Calculated properties

| formula | case | functional | remark | initial-state gallium 1s core-electron binding energy minus its mean value in the film without defects [eV] | change in the atom's initial-state Ga 1s binding energy on introducing the defect [eV] |
|---|---|---|---|---|---|
| amorphous InGaZnO_x (In/Ga/Zn molar ratio 1/3/2) | Ga atom (bonded to 4 O; 3.04 Å from the defect) at an O vacancy holding one H (charge +1; as H on metal; the missing O was bonded to 1 Ga and 3 Zn; nearest metals Ga at 1.7 Å, Zn at 2.1 Å, Zn at 2.1 Å, Zn at 2.3 Å and Ga at 3.0 Å) | r2SCAN | not checked against measurements; a learned potential made the glass; without the cell's charged background, about 0.2 eV higher per unit of positive charge; with the core hole its sign may differ | 0.11 | 0.24 |
| low-density amorphous structure of InGaZnO4 at 5.53 grams per cubic centimetre | Ga atom (bonded to 4 O; 2.87 Å from the defect) at interstitial H (charge +1; as a hydroxyl; nearest metals In at 2.5 Å, Zn at 2.6 Å, In at 2.6 Å, Zn at 2.7 Å and Ga at 2.9 Å) | r2SCAN | not checked against measurements; a learned potential made the glass; includes a lasting rearrangement of the glass; without the cell's charged background, about 0.2 eV higher per unit of positive charge; with the core hole its sign may differ | 0.22 | 0.20 |
| non-crystalline In-Ga oxide of metal composition In:Ga = 1:1 | Ga atom (bonded to 4 O; 3.51 Å from the defect) at an O vacancy holding one H (charge -1; as H on metal; the missing O was bonded to 2 In and 1 Ga; nearest metals Ga at 1.7 Å, In at 2.3 Å, In at 2.4 Å, Ga at 3.1 Å and In at 3.2 Å) | r2SCAN | not checked against measurements; a learned potential made the glass; metals trap two of the electrons, and in HSE06 such forms are almost never as stable as charge +1; without the cell's charged background, about 0.2 eV higher per unit of positive charge; with the core hole its sign may differ | 0.02 | 0.06 |
| amorphous Ga2O3 | Ga atom (bonded to 5 O; 3.50 Å from the defect) at an O vacancy holding two H (charge +2; as one H on metal and a hydroxyl; the missing O was bonded to 3 Ga; nearest metals Ga at 1.8 Å, Ga at 1.9 Å, Ga at 2.2 Å, Ga at 2.8 Å and Ga at 2.9 Å) | r2SCAN | not checked against measurements; a learned potential made the glass; without the cell's charged background, about 0.2 eV higher per unit of positive charge; with the core hole its sign may differ | -0.03 | 0.05 |
| non-crystalline Ga-Zn oxide of metal composition Ga:Zn = 2:1 | Ga atom (bonded to 4 O; 3.55 Å from the defect) (the higher in shift of 2 such) at an O vacancy holding two H (charge +2; as one H on metal and a hydroxyl; the missing O was bonded to 3 Ga; nearest metals Ga at 1.6 Å, Ga at 2.0 Å, Ga at 2.3 Å, Zn at 3.1 Å and Ga at 3.2 Å) | r2SCAN | not checked against measurements; a learned potential made the glass; without the cell's charged background, about 0.2 eV higher per unit of positive charge; with the core hole its sign may differ | 0.73 | 0.17 |
| amorphous InGaZnO_x (In/Ga/Zn molar ratio 1/1/4) | Ga atom (bonded to 4 O; 3.38 Å from the defect) at an O vacancy (charge 0; the missing O was bonded to 1 Ga and 2 Zn; nearest metals Ga at 1.5 Å, Zn at 1.7 Å, Zn at 1.7 Å, Zn at 3.4 Å and Zn at 3.4 Å) | r2SCAN | not checked against measurements; a learned potential made the glass; with the core hole its sign may differ | -0.12 | -0.07 |
| amorphous InGaZnO_x (In/Ga/Zn molar ratio 1/4/1) | Ga atom (with a share of the trapped electrons; neighbours O at 1.86 and 1.94 Å; H at 2.15 Å; nearest metal Zn at 2.40 Å; 2.15 Å from the defect) at an O vacancy holding one H (charge -1; as H on metal; the missing O was bonded to 3 Ga; nearest metals Ga at 1.8 Å, Ga at 2.2 Å, Ga at 2.4 Å, Ga at 2.8 Å and Zn at 3.2 Å) | r2SCAN | not checked against measurements; a learned potential made the glass; it may ionize in a larger cell; metals trap two of the electrons, and in HSE06 such forms are almost never as stable as charge +1; without the cell's charged background, about 0.2 eV higher per unit of positive charge; with the core hole its sign may differ | -0.32 | -0.56 |
| amorphous Ga-Zn oxide (Ga:Zn = 1:5) | Ga atom (bonded to 4 O; to 5 O without the defect; 2.33 Å from the defect) at an O vacancy (charge 0; the missing O was bonded to 1 Ga and 3 Zn; nearest metals Zn at 1.3 Å, Zn at 1.6 Å, Zn at 1.8 Å, Ga at 2.3 Å and Zn at 3.3 Å) | r2SCAN | not checked against measurements; a learned potential made the glass; with the core hole its sign may differ | 0.01 | 0.13 |
| amorphous In-Ga oxide (In:Ga = 2:1) | Ga atom (bonded to 4 O; to 5 O without the defect; 3.17 Å from the defect) at an O vacancy (charge +2; the missing O was bonded to 3 In and 1 Ga; nearest metals Ga at 2.1 Å, In at 2.4 Å, In at 2.6 Å, Ga at 3.2 Å and In at 3.3 Å) | r2SCAN | not checked against measurements; a learned potential made the glass; without the cell's charged background, about 0.2 eV higher per unit of positive charge; with the core hole its sign may differ | -0.37 | -0.16 |
| amorphous InGaZnO_x (In/Ga/Zn molar ratio 2/3/1) | Ga atom (bonded to 4 O; 3.02 Å from the defect) at an O vacancy (charge +2; the missing O was bonded to 1 In, 2 Ga and 1 Zn; nearest metals Ga at 1.9 Å, Ga at 2.2 Å, Zn at 2.3 Å, In at 2.7 Å and Ga at 3.0 Å) | r2SCAN | not checked against measurements; a learned potential made the glass; without the cell's charged background, about 0.2 eV higher per unit of positive charge; with the core hole its sign may differ | 0.23 | 0.11 |
| amorphous Ga-Zn oxide (Ga:Zn = 1:2) | Ga atom (neighbours O at 1.91, 1.93, 1.93, 1.96 and 1.97 Å; nearest metal Zn at 2.77 Å; 3.17 Å from the defect) at interstitial H (charge +1; as a hydroxyl; nearest metals Zn at 2.5 Å, Zn at 2.5 Å, Zn at 2.7 Å, Zn at 2.9 Å and Zn at 3.2 Å) | r2SCAN | not checked against measurements; a learned potential made the glass; includes a lasting rearrangement of the glass; without the cell's charged background, about 0.2 eV higher per unit of positive charge; with the core hole its sign may differ | -0.14 | -0.28 |
| amorphous InGaZnO_x (In/Ga/Zn molar ratio 5/1/3) | Ga atom (bonded to 4 O; 3.24 Å from the defect) at an O vacancy holding one H (charge -1; as H on metal; the missing O was bonded to 1 Ga and 2 Zn; nearest metals Zn at 2.0 Å, Zn at 2.0 Å, Ga at 2.1 Å, In at 2.6 Å and Ga at 3.3 Å) | r2SCAN | not checked against measurements; a learned potential made the glass; metals trap two of the electrons, and in HSE06 such forms are almost never as stable as charge +1; without the cell's charged background, about 0.2 eV higher per unit of positive charge; with the core hole its sign may differ | 0.66 | 0.07 |